DFT results

crystal  space group  system  theory  remark  result
amorphous InGaZnO4  -  O atom (bonded to 1 Ga and 2 Zn; 3.04 Å from the defect) at an O vacancy (charge +2; the missing O was bonded to 1 In and 3 Zn; nearest metals Zn at 2.2 Å, In at 2.2 Å, Zn at 2.4 Å, Zn at 2.5 Å and Zn at 3.3 Å)  LAK on r²SCAN geometries  such values missed their lab check; a learned potential made the glass  quadrupole coupling C_Q of ¹⁷O 4.47 MHz
dissociative electron attachment to gas-phase LaBr2(NH2) forming NH2⁻ and LaBr2  -  -  B2GP-PLYP-D3(BJ)//ωB97X-D3(BJ)  not checked against measurements  thermochemical threshold energy at 0 K 3.48 eV
wurtzite AlN (0001) slab model (space group P63mc, 4 cation layers, no substrate)  -  bare, faces named by its polarization as cut  r²SCAN+rVV10  not checked against measurements; the film left that phase as it relaxed, and what it became depends on the search  effective coordination number in cation layer 1 (counted from the polarization's positive face) 3.4; effective coordination number in cation layer 2 (counted from the polarization's positive face) 3.4; effective coordination number in cation layer 3 (counted from the polarization's positive face) 3.4; effective coordination number in cation layer 4 (counted from the polarization's positive face) 3.4
Si  Fd-3m  ordered alloy with germanium at a site fraction x = 1/2 on the silicon sublattice, charge-neutral SiGe cell with F-43m symmetry, under [111] uniaxial tensile stress, remaining stresses zero  RPBE  not checked against measurements; earlier instabilities weren't tested  ideal tensile strength (first peak of the true stress) 14.4 GPa; engineering tensile strain at the peak stress 17.5 %; change in the ideal tensile strength from the pure host's -21.4 %
parallel bilayer of H-MoTe2 in AbA AbA stacking  -  biaxial strain of -1%, stacking sequence read from the bottom up, capital letters denote anions  LDA  not checked against measurements  energy relative to AbA BcB stacking 84.58 meV per unit cell; interlayer spacing between the facing atomic planes 4.209 Å
Si(001)/Si4O5N2 system  -  Si dangling bond (backed by three Si, a centre of the Pb family) near the interface, 0.9 Å into the Si from interface 1, total charge 0, reaction: Si• + H2 → Si-H + H  r²SCAN+rVV10  one path at one site in one model; the released atom ends up bonded, not free; the reactants have a lower arrangement; the same calculation in HSE06 missed its lab check  energy of the initial state relative to the neutral dangling bond alone and H2 in the gas 0.61 eV
amorphous-phase SiO2  -  one CO2 molecule, at the transition state in the bottleneck of one simulation cell, within a ring of 9 Si and 9 O, centered 2.19 Å from the nearest atom of the unperturbed glass, shortest contact C···O 2.53 Å  r²SCAN+rVV10  a learned potential made the glass  harmonic wavenumber of the guest with the glass held still (7th highest mode) 190 cm-1; harmonic wavenumber of the guest with the glass held still (8th highest mode) 100 cm-1
B20 CoSi  P213  Mo(Co) defect  PBEsol  not checked against measurements  lowest principal value of the elastic dipole (positive if it expands the crystal) 14.6 eV; middle principal value of the elastic dipole (positive if it expands the crystal) 14.6 eV; highest principal value of the elastic dipole (positive if it expands the crystal) 15.2 eV
freestanding (100)-oriented ZrO2 thin film 6 cation layers thick, cut from the ferroelectric orthorhombic Pca2_1 phase  -  polar axis along c, clean surfaces  r²SCAN+rVV10  not checked against measurements; the k-mesh can miss a band edge  ionisation energy (mean of both faces) 7.57 eV; electron affinity (mean of both faces) 3.57 eV; theoretical band gap (counting any surface states) 4.01 eV
hydroxylated anatase TiO2(001), with 4.7 terminal OH per nm²  -  reaction O-H* + O-Ti(NMe2)3* → (O)2Ti(NMe2)2* + HNMe2 (later ligand exchange; following O-H* + Ti(NMe2)4 → O-Ti(NMe2)3* + HNMe2; the grafted Ti is bonded to one O of the surface), 1.28 nm² cell  r²SCAN+rVV10  not checked against measurements; may be largely strain  reaction energy (to the separated products) -0.10 eV; reaction energy (to the adsorbed products, before desorption) -0.44 eV; desorption energy of the gaseous product 0.34 eV
3C-SiC  F-43m  Au(i) defect, +1 charge state, excluding phonon scattering by free carriers  PBEsol (partly with r²SCAN force constants) + T-matrix and Boltzmann transport  the same calculation in r2SCAN missed its lab check on dopants that give free carriers; the defect's scattering is probably a little low; from a small supercell, whose images affect the defect strongly  lattice thermal conductivity at 300 K (1e17 defects/cm³) 478 W/(m K); lattice thermal conductivity at 300 K (1e18 defects/cm³) 448 W/(m K); lattice thermal conductivity at 300 K (1e19 defects/cm³) 322 W/(m K); lattice thermal conductivity at 300 K (1e20 defects/cm³) 118 W/(m K)
clean W(100)  -  one impact of a neutral 25 eV He atom, 0° off-normal, 0 K slab, initial line of flight 1.36 Å from W in the top layer and 1.23 Å from W at z = 1.5 Å, depth z positive into the slab from the outermost host atom  r²SCAN molecular dynamics  one trajectory, not a mean  kinetic energy of the slab (at 0.4 fs) 0.00 eV; kinetic energy of the slab (at 2.2 fs) 0.00 eV; kinetic energy of the slab (at 4.1 fs) 0.00 eV; kinetic energy of the slab (at 6 fs) 0.00 eV; kinetic energy of the slab (at 8 fs) 0.00 eV; kinetic energy of the slab (at 10 fs) 0.03 eV
gaseous LaCl2(OMe)  -  name: dichloro(methoxo)lanthanum  ωB97M-V//ωB97X-D3(BJ)  -  change in the cation's energy on relaxing from the neutral's geometry -0.79 eV; change in the anion's energy on relaxing from the neutral's geometry -0.07 eV
NiSi  Pnma  B(i) defect, B2H6/H2 atmosphere at 1 bar per gas, in the absence of compound formation  r²SCAN  not checked against measurements  log10 of the solubility in B atoms per host atom (100 °C) -22.7; log10 of the solubility in B atoms per host atom (400 °C) -10.3; log10 of the solubility in B atoms per host atom (800 °C) -4.4
amorphous 1:3:2 indium-gallium-zinc oxide  -  H atom (neighbours Ga at 1.71 Å (which has 4 O), In at 2.00 Å (4 O); nearest O at 2.52 and 2.66 Å) at an O vacancy holding one H (charge +1; as H on metal; the missing O was bonded to 1 In and 2 Ga; nearest metals Ga at 1.8 Å, In at 2.1 Å, Ga at 2.8 Å, Ga at 3.2 Å and Ga at 3.2 Å)  r²SCAN  such values missed their lab check, which had only other elements; a learned potential made the glass  quadrupole coupling C_Q of ²H 0.042 MHz; field-gradient asymmetry η 0.63
Ta(C2H5)F4* + H* -> TaF4* + C2H6* step on the Al-terminated Al3Ta(110) slab  -  -  rev-vdW-DF2  -  Ta-C distance in the transition state (breaking bond) 2.46 Å; C-H distance in the transition state (forming bond) 1.35 Å; magnitude of the transition state's imaginary frequency (rigid slab) 560 cm-1; net Bader charge on the adsorbate in the transition state -1.84 e; zero-point correction to the forward barrier 0.03 eV
transition state of the gas-phase protolysis Ni(CH2CHCH2)Cp + HCOOH → Ni(HCOO)Cp + CH3CHCH2  -  on the triplet surface  ωB97X-D3(BJ)  -  Ni-C distance (breaking bond) 2.12 Å; Ni-C Mayer bond order (breaking bond) 1.20; H-O distance (breaking bond) 1.19 Å; H-O Mayer bond order (breaking bond) 0.50; Ni-O distance (forming bond) 2.09 Å; Ni-O Mayer bond order (forming bond) 0.41
hydroxylated (-111) face of monoclinic-phase HfO2 bearing 2.3 terminal and 2.3 bridging OH groups per square nanometer  -  adsorbed product of the step O-H* + WF6 → O-WF5* + HF, surface coverage 0.76 nm⁻²  r²SCAN on r²SCAN+rVV10 geometries  the product may have lower forms  shift of the vacuum level by the adsorbate (relative to the adsorbate-free surface) 0.83 eV
cyclo[C(CH2CH3)(O)CHCHCHCH]* → CH3CH2C(O)CHCHCHCH* on Rh(111)  -  -  rev-vdW-DF2  not checked against measurements  reaction energy (each species adsorbed separately) -0.42 eV
gas-phase reaction Si(vinyl)(NMe2)3 → SiH(NMe2)3 + C2H2  -  -  transition-state theory on r²SCAN-D4//PBE0-D3(BJ)  not checked against measurements  log10 of the high-pressure rate constant in s⁻¹ (200 °C) -25.0; log10 of the high-pressure rate constant in s⁻¹ (300 °C) -18.2; log10 of the high-pressure rate constant in s⁻¹ (400 °C) -13.5
amorphous In-Ga-O with In:Ga = 1:2  -  Ga atom (bonded to 5 O; 3.64 Å from the defect) at an O vacancy holding one H (charge -1; as H on metal; the missing O was bonded to 1 In and 3 Ga; nearest metals In at 2.0 Å, Ga at 2.1 Å, Ga at 2.2 Å, Ga at 2.4 Å and Ga at 3.2 Å)  HSE06 on r²SCAN geometries  such values missed their lab check; a learned potential made the glass; metals trap two of the electrons, and in HSE06 such forms are almost never as stable as charge +1  quadrupole coupling C_Q of ⁷¹Ga -18.9 MHz
CoSi2  Fm-3m  random vacancies on the Co sublattice, 12.1 defects per 100 lattice sites, i.e. 36% of the Co sublattice  PBEsol  -  typical distance from Co to the nearest Co 3.64 Å; typical distance from Co to the nearest Si 2.26 Å; typical distance from Si to the nearest Si 2.45 Å
Cu3Al  Pmmn  (110)-oriented top face, current lying in the (110) plane and normal to [001], single-crystalline, specularity p = 0, a axis shorter than b  r²SCAN + a Boltzmann size-effect model  not checked against measurements; its bulk resistivity comes from a calculation that missed its lab check  thin-film resistivity at 295 K (5 nm thick) 12.8 μΩ cm; thin-film resistivity at 295 K (10 nm thick) 8.81 μΩ cm; thin-film resistivity at 295 K (20 nm thick) 6.62 μΩ cm
an isolated pair of neutral S and Cd atoms  -  lowest electronic state found, spin-unrestricted  scalar-relativistic r²SCAN  -  expectation value of S² (0.25 Å apart) 0.00; expectation value of S² (0.3 Å apart) 2.02; expectation value of S² (0.35 Å apart) 2.01; expectation value of S² (0.4 Å apart) 2.01; expectation value of S² (0.45 Å apart) 0.00; expectation value of S² (0.5 Å apart) 0.00